First-principles data

Ag1 Al3 Y4 (space group No. 123)
functional: GGA-PBEsol
formation energy from the elements: -0.4 eV per atom

Al5 Pd1 Zr1 (space group No. 123), Zn dopant on an Al site (11-fold site), 1 in 20
functional: mBEEF
remark: doubtful: it includes the strain energy of another functional's geometry
substitutional energy: 0.0 eV